When L12-ordered Au3Cu (-4.5% [111] uniaxial strain, lateral dimensions fixed) is calculated with HSE06, the wavenumber of the lowest-lying optical phonon at the Brillouin zone centre (negative if imaginary) is 88.88 cm-1.
When Pd2Au (I4/mmm) is calculated with r2SCAN, the wavenumber of the lowest-lying optical phonon at the Brillouin zone centre (negative if imaginary) is 94.67 cm-1.
We ran r2SCAN on Zn4SeTe3 (P-4m2) and found that its wavenumber of the lowest-lying optical phonon at the Brillouin zone centre (negative if imaginary) is 50.11 cm-1, its average κL at room temperature is 11.89 W m-1 K-1, its in-plane (⊥ c) lattice thermal conductivity at room temperature is 12.41 W m-1 K-1, its lattice thermal conductivity κL along c at room temperature is 10.87 W m-1 K-1 and its directionally averaged lattice thermal conductivity at room temperature without isotope scattering is 12.33 W m-1 K-1.
When φ-AgIn2 (I4/mcm) ((001)-plane biaxial strain: -3%, cell clamped out of plane) is calculated with PET-MAD-S 1.6 (machine-learned potential), the wavenumber of the lowest-lying optical phonon at the Brillouin zone centre (negative if imaginary) is 38.50 cm-1.